Task: estimate the DFT (PBEsol) result for Au1 Ga2 [Fm3̄m, no. 225] (remark: doubtful).
Answer: density 9.928 g/cm³

Q: What does DFT (PBEsol) give for Ga1 In4 P5 [R3m, no. 160]?
A: The mean electron effective mass is 0.06 m_e.

Q: What does DFT (PBEsol) give for Ge7C [P3m1] (-0.8% biaxial strain in the (0001) plane) (remark: doubtful: the k-mesh, or the interpolation on it, may be too coarse)?
A: The density of states within about 0.2 eV of the Fermi level is 0.115 states/eV per atom.

Task: estimate the DFT (PBEsol) result for B2 Re2 Ru1 [P4/mbm, no. 127].
Answer: density of states within about 0.2 eV of the Fermi level 0.622 states/eV per atom

Q: What does DFT (PBEsol) give for Co2 Ni3 Ru3 [P4̄m2, no. 115]?
A: The formation energy is 0.13 eV/atom.

Q: What does DFT (PBEsol) give for P2 Pd1 [C2/c, no. 15] (+0.5% biaxial strain in the (001) plane)?
A: The lowest optical phonon at the zone centre (negative if imaginary) is 119.6 cm⁻¹.

Q: What does DFT-LDA give for Cr2 N5 Nb3 [C2/m, no. 12]?
A: The net magnetic moment is 0.47 μB/atom.

Task: estimate the DFT (PBE) result for F3 In1 [Pm3̄m, no. 221] (-1% biaxial strain in the (110) plane).
Answer: mean electron effective mass 0.40 m_e

Q: What does r2SCAN meta-GGA give for Ge2 Hf1 O8 Zr1 [I4̄m2, no. 119]?
A: The computed smallest direct gap is 4.622 eV.

Q: What does r2SCAN meta-GGA give for Mg1 O2 Sn1 [P4/nmm, no. 129]?
A: The mean electron effective mass is 0.47 m_e.

Q: What does r2SCAN meta-GGA give for Ag3AlO3 [R32] (remark: doubtful: the average over energy may be far from the value at the Fermi level itself, and can even change the other way)?
A: The density of states within about 0.2 eV of the Fermi level is 0.349 states/eV per atom.

Q: What does PET-MAD-S 1.6 (machine-learned potential) give for La1 Li1 P2 Pb1 [Pmmm, no. 47] (+0.75% uniaxial strain along [100])?
A: The energy relative to the unstrained cell is 0.393 meV/atom and the uniaxial stress, positive in tension is 0.721 GPa.

Task: estimate the DFT-LDA result for S2 Sc2 Se1 [I4̄m2, no. 119] (at 1.5 GPa).
Answer: lattice constant a 3.744 Å, lattice constant c 15.95 Å, density 3.461 g/cm³, mean distance to the nearest neighbour 2.462 Å, shortest distance from Se to its first shell of neighbours 2.647 Å and longest distance from Se to its first shell of neighbours 2.647 Å

Q: What does PET-OMat-S (machine-learned potential) give for Ba1 Li2 O7 Ta2 [I4/mmm, no. 139] (+1.5% uniaxial strain along [110])?
A: The volume is 12.5 Å³/atom.

Q: What does PET-OMat-S (machine-learned potential) give for Cd3 S1 Se1 Te1 [P3m1, no. 156]?
A: The elastic constant C44 is 13.32 GPa, the Poisson's ratio (Hill average) is 0.341, the longitudinal speed of sound in a polycrystal is 3.461 km/s, the transverse speed of sound in a polycrystal is 1.698 km/s and the elastic Debye temperature is 181.5 K.

Q: What does DFT (PBE) give for Ca1 Hf2 Mg1 P4 [P4/mmm, no. 123]?
A: The formation energy is -0.97 eV/atom.

Task: estimate the DFT (PBEsol) result for CuIn [P4/mmm] (started as P4/mmm).
Answer: density of states within about 0.2 eV of the Fermi level 0.341 states/eV per atom and mean Fermi velocity 11.03 10⁵ m/s

Task: estimate the r2SCAN meta-GGA result for Cu1 I4 Na3 [P4̄3m, no. 215].
Answer: mean electron effective mass 0.32 m_e

Task: estimate the DFT-LDA result for an atomically thin sheet of S2 Se2 Sn1 Ta1 (remark: doubtful).
Answer: work function 5.45 eV

Q: What does GFN1-xTB (tight binding) give for Pt3 S2 Se8 Zr2 [P3̄m1, no. 164] (+2.4% uniaxial strain along [11-20]) (remark: doubtful: it relaxed to a cell whose proportions differ from the given one's by over 8%)?
A: The volume is 20.2 Å³/atom.

Task: estimate the PET-OMat-S (machine-learned potential) result for In4P3As [Amm2] (remark: without LO-TO splitting).
Answer: highest zone-center phonon frequency 303 cm-1

Task: estimate the DFT-LDA result for wurtzite AlN [P63mc] (-0.5% biaxial strain in the (0001) plane).
Answer: lowest optical phonon at the zone centre (negative if imaginary) 237.2 cm⁻¹

Task: estimate the LDA (VWN) result for Al1 Ni1 [C2/m, no. 12] (+1% biaxial strain in the (010) plane).
Answer: density of states within about 0.2 eV of the Fermi level 0.519 states/eV per atom

Task: estimate the DFT-LDA result for Co4 Fe3 Ni2 Si3 [P3̄m1, no. 164].
Answer: net magnetic moment 1.08 μB/atom